Task: estimate the HSE06 result for InGaAl₂O₆ (space group #12).
Answer: calculated E_gap 4.28 eV

Q: What does r²SCAN give for Sc₂₀Ir₁₁ (space group #38) (spin polarization neglected)?
A: The calculated E_gap is 0.00 eV.

Q: What does HSE06 give for Sr₇PbTi₁₂O₃₂ (space group #8)?
A: The calculated E_gap is 3.66 eV.

Q: What does HSE06 give for TiTaSbO₆ (space group #2)?
A: The calculated E_gap is 3.70 eV.

Task: estimate the HSE06 result for Cs₂TeOF₄ (space group #63).
Answer: calculated E_gap 6.70 eV

Q: What does HSE06 give for Li₃Ca₂SbO₆ (space group #12)?
A: The calculated E_gap is 5.08 eV.

Task: estimate the HSE06 result for Rb2ErCl5 (space group Pnma) (remark: 4f levels left out).
Answer: calculated E_gap 6.25 eV

Task: estimate the HSE06 with spin-orbit coupling result for LaBiTe (space group #129).
Answer: calculated E_gap 0.00 eV

Q: What does r2SCAN+rVV10 give for Na₆HgBi₅ (space group #65)?
A: The calculated E_gap is 0.00 eV.

Task: estimate the r²SCAN result for HfTi₃N₄ (space group #166).
Answer: calculated E_gap 0.00 eV

Task: estimate the HSE06 result for CuSbS3 (space group R-3).
Answer: calculated E_gap 0.87 eV

Q: What does DD-r2SCANH with spin-orbit coupling give for PbMg₁₂Cd₃Te₁₆ (space group #217)?
A: The calculated E_gap is 2.60 eV.

Task: estimate the HSE06 result for MnW₇(P₂O₇)₈ (space group #2).
Answer: calculated E_gap 0.95 eV

Q: What does evGW0 give for Mg₂CdO₃ (space group #164)?
A: The calculated E_gap is 4.60 eV.

Task: estimate the G0W0 with spin-orbit coupling result for Ba₆Ga₂O₈(O₂) (space group #87).
Answer: calculated E_gap 4.67 eV

Q: What does r²SCAN give for Bi2ZnO4 (space group P4/ncc)?
A: The calculated E_gap is 2.53 eV.

Q: What does r²SCAN give for Hg₆Cd₃₀BO₃₆ (space group #8) (spin polarization neglected)?
A: The calculated E_gap is 0.00 eV.

Q: What does HSE06 with spin-orbit coupling give for Bi₂Sb₂S₃ (space group #166)?
A: The calculated E_gap is 0.20 eV.

Q: What does HSE06 give for LiLa(CN2)2 (space group P21/m)?
A: The calculated E_gap is 4.28 eV.

Q: What does HSE06 give for orthorhombic ZnSiN₂ (space group #33)?
A: The calculated E_gap is 4.82 eV.

Q: What does r2SCANh give for Zn₇Mo₆O₂₄ (space group #2)?
A: The calculated E_gap is 1.37 eV.

Q: What does HSE06 give for Ag₈CuHg₄Ge₃O₁₆ (space group #1)?
A: The calculated E_gap is 0.00 eV.

Measurements on AlPO4 (phase not stated) find an optical gap of 8.1 eV.
Q: What does r2SCAN+rVV10 give for AlPO₄ (space group #4)?
A: The calculated E_gap is 6.23 eV.

Task: estimate the HSE06 result for Lu8Y7FeO16(O2)8 (space group Cm).
Answer: calculated E_gap 3.77 eV

Task: estimate the HSE06 result for MgAl₂Se₂S₂ (space group #166).
Answer: calculated E_gap 1.82 eV

Q: What does HSE06 give for CaSc₂O (space group #166)?
A: The calculated E_gap is 0.00 eV.

Q: What does GW (G₀W₀@r2SCAN) give for SiAs4Te8 (space group F-43m) (start: r²SCAN)?
A: The calculated E_gap is 0.64 eV.

Q: What does HSE06 give for BaSnTeO₆ (space group #149)?
A: The calculated E_gap is 4.58 eV.

Task: estimate the r²SCAN result for Y₄Al₂O (space group #139).
Answer: calculated E_gap 0.00 eV

Task: estimate the r2SCANh result for In₄SnSe₈ (space group #160).
Answer: calculated E_gap 0.57 eV

Task: estimate the HSE06 result for Ca₃Ga₃TaSi₂O₁₄ (space group #150).
Answer: calculated E_gap 5.88 eV

Q: What does DD-r2SCANH with spin-orbit coupling give for CaAg2O4 (space group I41/a)?
A: The calculated E_gap is 2.42 eV.